DFT results

Within r2SCAN meta-GGA, intermetallic MnCuCo4Sn2 (space group P4/mmm, #123) (m/n superlattice, m = 2, n = 2) (remark: doubtful: it relaxed to a cell whose proportions differ from the given one's by over 8%) is found to have a ΔH_f of 0.09 eV/atom.

intermetallic TaAg (space group Cmme, #67) was studied in MACE-MPA-0 (machine-learned potential), where its volume equals 18.1 Å³ per atom.

intermetallic Ag2CuNi (space group Cmm2, #35) (m/n superlattice, m = 2, n = 2) was studied in PET-OMat-S (machine-learned potential), where its B_0 equals 118 GPa.

ZrTaSiGe3 (space group Pmm2) (2 + 2 superlattice) was studied in HSE06 hybrid DFT, where its density of states within about 0.4 eV of the Fermi energy equals 0.387 states/eV per atom.